DFT results

Mg4SnSiO8 in F-43m by DFT (r2SCAN) → static k value 9.2
Hf$_2$S$_2$SeTe in P3m1, no. 156, neutral lithium at an interstitial site (Li$_{i}$), supercell size: 24 atoms by rVV10 → density of states within about 0.4 eV of the Fermi energy 0.309 states/eV per atom
Si$_2$CGe in R3m, no. 160 by MACE-MPA-0 (machine-learned potential) → formation energy per atom 0.32 eV atom⁻¹
TiIrO$_4$ in Cmmm, no. 65 by DFT (PBE) → cell length a 6.485 Å, cell length b 6.532 Å, cell length c 3.091 Å
GeSiCSn in R3m, P substituting for C, 1 in 7 by DFT (PBEsol) (remark: doubtful: it includes the strain energy of another functional's geometry) → energy of substitution -1.04 eV
HfZrO$_4$ (100) surface in I$\bar{4}$m2, no. 119, slab thickness = 8.0 Å by DFT (PBEsol) → ionisation energy 6.77 eV
ZnSiN2 in R3m, (11-20) surface, 9.2 Å film by DFT (PBE) → ionisation energy 5.40 eV
MgHg$_2$ in I4/mmm, no. 139 by DFT (PBEsol) → density of states within about 0.2 eV of the Fermi energy 0.281 states/eV per atom, Fermi velocity averaged over the Fermi surface 10.28 10⁵ m/s
TaNbAsP in Pmm2, no. 25, niobium-site titanium (Ti$_{Nb}$) (next to 6 P), 25% Ti doping by DFT (PBE) (remark: doubtful) → density of states within about 0.4 eV of the Fermi energy 0.326 states/eV per atom
InGaSb$_2$ (11$\bar{2}$0) surface in P3m1, no. 156, slab thickness = 4.5 Å by r2SCAN+D4 → electron affinity χ 3.73 eV
TaWCO in P3m1, (11-20) surface, 9.1 Å film by DFT (PBE) → density of states within about 0.2 eV of the Fermi energy 0.357 states/eV per atom
Ge$_7$Si$_3$ in Imm2, no. 44, neutral vacancy on the silicon sublattice (V$_{Si}$) (next to 2 Ge and 2 Si), supercell size: 30 atoms by GFN1-xTB (tight binding) → calculated ε(lowest unoccupied) − ε(highest occupied) 0.000 eV
PbCdSeTe (11$\bar{2}$0) surface in R3m, no. 160, slab thickness = 4.4 Å by HSE06@PBE → calculated band gap E$_g$ 2.68 eV
Si (001) surface, H-terminated 12.2 Å slab by HSE06@PBE → calculated band gap E$_g$ 1.73 eV; vs observed: bulk Si (cubic, Fd-3m): band gap = 1.11 eV
BaEuSi$_4$ in P$\bar{3}$m1, no. 164, neutral vacancy on the barium sublattice (V$_{Ba}$), supercell size: 24 atoms by DFT (r2SCAN) → density of states within about 0.4 eV of the Fermi energy 0.689 states/eV per atom, electron spin polarization in an energy window around E$_F$ 48.93 %, largest on-site spin moment 6.741 μB
Cs$_6$CdZnBr$_{10}$ in I$\bar{4}$2m, no. 121 by PBE+D3(BJ) → calculated maximum gap around the Fermi energy 3.279 eV, calculated ε(lowest unoccupied) − ε(highest occupied) 3.279 eV